| Formula | Symmetry | Theory | Result |
|---|---|---|---|
| Ti₅Co₆In | Cmmm, No. 65 | DFT-r2SCAN | maximum ρλ over the transport axes 34.1 ×10⁻¹⁶ Ω m²; transport spin polarization 100 % |
| Hf₃TiRh₄ | P4/mmm, No. 123 | DFT-r2SCAN | maximum ρλ over the transport axes 17.8 ×10⁻¹⁶ Ω m² |
| CaRh₂Zn₉ | I4₁/amd, No. 141 | DFT-r2SCAN | maximum ρλ over the transport axes 18.4 ×10⁻¹⁶ Ω m² |
| LaIrCuIn5 | Imm2 | DFT-r2SCAN | maximum ρλ over the transport axes 25.8 ×10⁻¹⁶ Ω m² |
| Ca₂Zn | I4/mcm, No. 140 | DFT-r2SCAN | maximum ρλ over the transport axes 15.0 ×10⁻¹⁶ Ω m² |
| Sc₂NiGa₃ | Cm, No. 8 | DFT-r2SCAN | maximum ρλ over the transport axes 22.2 ×10⁻¹⁶ Ω m² |
| CaPtSi | Pnma, No. 62 | DFT-r2SCAN | maximum ρλ over the transport axes 21.8 ×10⁻¹⁶ Ω m² |
| Nb₈Au | I4/mmm, No. 139 | DFT-r2SCAN | maximum ρλ over the transport axes 12.5 ×10⁻¹⁶ Ω m² |
| TiGa₂ | I4₁/amd, No. 141 | DFT-r2SCAN | maximum ρλ over the transport axes 31.4 ×10⁻¹⁶ Ω m² |
| Cu₄Te₅Se | Pmmn, No. 59 | DFT-r2SCAN | maximum ρλ over the transport axes 31.4 ×10⁻¹⁶ Ω m² |
| Ca₃CuGe₂ | Pnma, No. 62 | DFT-r2SCAN | maximum ρλ over the transport axes 73.4 ×10⁻¹⁶ Ω m² |
| WMnPd₁₄ | P4/mmm, No. 123 | DFT-r2SCAN | maximum ρλ over the transport axes 14.4 ×10⁻¹⁶ Ω m²; transport spin polarization 0.0 % |
| Th₅Sb₄As | R3̄m, No. 166 | r2SCAN+rVV10 | maximum ρλ over the transport axes 21.6 ×10⁻¹⁶ Ω m² |
| Mg₅PtZn₄ | P4/mmm, No. 123 | DFT-r2SCAN | maximum ρλ over the transport axes 16.8 ×10⁻¹⁶ Ω m² |
| YZnGa | P6₃/mmc, No. 194 | DFT-r2SCAN | maximum ρλ over the transport axes 33.1 ×10⁻¹⁶ Ω m² |
| Y₆SbS₄ | Cmcm, No. 63 | DFT-r2SCAN | maximum ρλ over the transport axes 36.8 ×10⁻¹⁶ Ω m² |
| YMnCoGe₂ | I4̄m2, No. 119 | DFT-r2SCAN | maximum ρλ over the transport axes 362 ×10⁻¹⁶ Ω m² |
| Y₂Rh₂Ga | Immm, No. 71 | DFT-r2SCAN | maximum ρλ over the transport axes 33.2 ×10⁻¹⁶ Ω m² |
| Ba₂Zn₅Ge | Cmcm, No. 63 | DFT-r2SCAN | maximum ρλ over the transport axes 40.9 ×10⁻¹⁶ Ω m² |
| BaSrLa2Ir | P4/mmm | DFT-r2SCAN | maximum ρλ over the transport axes 32.3 ×10⁻¹⁶ Ω m² |
| MgPd₆In₅ | Cmmm, No. 65 | DFT-r2SCAN | maximum ρλ over the transport axes 10.7 ×10⁻¹⁶ Ω m² |
| CaZn₃In | Cmme, No. 67 | DFT-r2SCAN | maximum ρλ over the transport axes 12.8 ×10⁻¹⁶ Ω m² |
| Nb₂Au₃ | I4/mmm, No. 139 | DFT-r2SCAN | maximum ρλ over the transport axes 16.5 ×10⁻¹⁶ Ω m² |
| Ba₄Ag | I4/m, No. 87 | DFT-r2SCAN | maximum ρλ over the transport axes 78.3 ×10⁻¹⁶ Ω m² |
| La₂AuIn₃ | Pmm2, No. 25 | DFT-r2SCAN | maximum ρλ over the transport axes 37.6 ×10⁻¹⁶ Ω m²; transport spin polarization -10 % |
| LaYMn₂Si₂C | Cm, No. 8 | DFT-r2SCAN | maximum ρλ over the transport axes 142 ×10⁻¹⁶ Ω m²; transport spin polarization 9 % |
| FeRu₅Ga₆ | Immm, No. 71 | DFT-r2SCAN | maximum ρλ over the transport axes 29.0 ×10⁻¹⁶ Ω m² |
| Mg12ZnGa3 | P4/mmm | DFT-r2SCAN | maximum ρλ over the transport axes 13.0 ×10⁻¹⁶ Ω m² |
| Ti6C2O | P42/mnm | DFT-r2SCAN | maximum ρλ over the transport axes 19.8 ×10⁻¹⁶ Ω m² |
| ZrAg₂ | I4/mmm, No. 139 | DFT-r2SCAN | maximum ρλ over the transport axes 46.4 ×10⁻¹⁶ Ω m² |
| Zr₂RhGa₃ | Cm, No. 8 | DFT-r2SCAN | maximum ρλ over the transport axes 22.0 ×10⁻¹⁶ Ω m² |
| BaCu₂Zn | R3m, No. 160 | DFT-r2SCAN | maximum ρλ over the transport axes 22.7 ×10⁻¹⁶ Ω m² |